DFT results

We ran PET-OMat-S (machine-learned potential) on Se substituting for Te in Ag3SiTe4 in I-42m (1 in 16) and found that its ΔE_sub is -0.24 eV.
We ran PBEsol on Mo substituting for Au in δ-AuSn in P63/mmc (1 in 16) and found that its D(E) averaged from about 0.4 eV below to about 0.4 eV above EF is 0.445 states/eV per atom.
When the (010) facet of monoclinic Ca₆S₅ in C2/m, #12 (17.9-Å-thick slab) is calculated with HISS (remark: doubtful: it includes the strain energy of another functional's geometry), the E_surf is 0.98 J m⁻².
When rhombohedral KZrTe₂ in R3m, #160 is calculated with r²SCAN, the D(E) averaged from about 0.2 eV below to about 0.2 eV above EF is 0.596 states/eV per atom and the Fermi-surface average of vF is 3.776 10⁵ m/s.